1. trigonal InAlWO₆ [P-31c]: r2SCAN hole eff. mass (directional harmonic avg.) 1.762 m₀
2. Pd7In [I4/mmm], at 5 GPa: OFR2 mean atomic volume 15 A^3/atom
3. orthorhombic strontium stannate (SrSnO₃) [Imma], -2% biaxial strain in the (100) plane: PBEsol (remark: doubtful) hole eff. mass (directional harmonic avg.) 1.627 m₀
4. VMoP2 [P63/mmc]: PBEsol electronic DOS in a window of about ±0.2 eV centered on the Fermi energy 0.511 states/eV per atom, shear modulus (VRH average) 144.5 GPa, polycrystalline Young's modulus (Hill) 353.5 GPa, second-order elastic constant C11 323.0 GPa, second-order elastic constant C12 108.3 GPa, second-order elastic constant C13 162.3 GPa
5. trigonal ScInS₂ [P-3m1]: r2SCAN electronic DOS in a window of about ±0.2 eV centered on the Fermi energy 0.034 states/eV per atom, shear modulus (VRH average) 22.24 GPa, polycrystalline Young's modulus (Hill) 58.40 GPa, second-order elastic constant C11 94.57 GPa, second-order elastic constant C12 29.16 GPa, second-order elastic constant C13 27.97 GPa
6. trigonal Ba₃Ta₂CrO₉ [P-3m1], -2% uniaxial strain along [0001]: r2SCAN+rVV10 net magnetic moment μ 0.1 μB per atom
7. trigonal Ru₂CoCu₅ [P3m1]: r2SCAN+rVV10 net magnetic moment μ 0.4 μB per atom
8. orthorhombic Ti₂Pb₃ [Fdd2]: PET-OMat-S (machine-learned potential) heat of formation 0.2 eV per atom
9. rhombohedral COSe [R3m]: DD-PBE0 computed lowest direct bandgap 7.464 eV
10. Sn3Be2Se3Te2 [R3m], at 4 GPa: r2SCAN ρ 6.159 g/cm^3, mean nearest-neighbor separation 2.608 Å, average distance from the Sn site to its 6 nearest neighbors 3.024 Å
11. orthorhombic MgPd₃ [Pmmn], at 3 GPa: PET-OMat-S (machine-learned potential) mean atomic volume 15 A^3/atom
12. cubic PO₂ [Im-3]: DD-r2SCANH R at 589 nm 6.803 %, index of refraction n for 589 nm light 1.706, k (589 nm) 0.000, index of refraction n for 193 nm light 2.137, k (193 nm) 0.010